Simulation summary

According to DFT (PBEsol), Mo5Nb (C2/m) has a K_0 of 264 GPa.
At the SevenNet-l3i5 (machine-learned potential) level, TaYN2O (Pnma) shows a K_0 of 212 GPa.
According to PET-MAD-S 1.6 (machine-learned potential), ZnIn2SnSb4 (I-42m) has a K_0 of 43 GPa.
According to DFT (PBEsol), Ga2Te5 (I4/m) has a K_0 of 23 GPa.
According to PET-OMat-S (machine-learned potential), ordered Al0.6In0.4P0.6Sb0.4 (Imm2) has a K_0 of 58 GPa.
At the DFT (PBEsol) level, trigonal NbLiO3 shows a K_0 of 116 GPa. In the lab, it shows a bulk modulus of 112 GPa.
At the SevenNet-l3i5 (machine-learned potential) level, YGe2TaO8 (I-4m2) shows a K_0 of 185 GPa.
At the PET-OMAD-S (machine-learned potential) level, ordered BaSe0.2S0.6Te0.2 (Cm) shows a K_0 of 40 GPa.
According to DFT (PBEsol), LuLiTe2 (R-3m) has a K_0 of 37 GPa.
According to PET-OMat-S (machine-learned potential), BiCeLi3As (C2/m) has a K_0 of 40 GPa.
According to PET-OMat-S (machine-learned potential), Cu4Y3Si2 (C2/m) has a K_0 of 87 GPa.
According to DFT (PBEsol), AgRuF6 (P-31c) has a K_0 of 12 GPa.
At the PET-MAD-S 1.6+D3(BJ) (machine-learned potential) level, HgS (C2) shows a K_0 of 28 GPa. When HgS (phase not stated) is measured, the bulk modulus is 68.6 GPa.
At the DFT (r2SCAN) level, ordered Ba0.5Sr0.5Ag4Zn (P-6m2) shows a K_0 of 66 GPa.
According to DFT (PBEsol), MnFeNiGa (F-43m) has a K_0 of 209 GPa.
According to DFT (PBEsol), Au3Ba6As2P (Immm) has a K_0 of 42 GPa.